We ran DFT (PBE) on TaNbN2 in Cm and found that its ΔEf is -1.2 eV/atom.
When FeVSi2 in P2_1 is calculated with DFT (PBEsol), the ΔEf is -0.5 eV/atom.
We ran DFT (r2SCAN) on TaCr2MoCN3 in P3m1 (remark: doubtful: it includes the strain energy of another functional's geometry) and found that its ΔEf is -0.4 eV/atom.
We ran rev-vdW-DF2 on BiRuO3 in P4mm and found that its ΔEf is -1.0 eV/atom.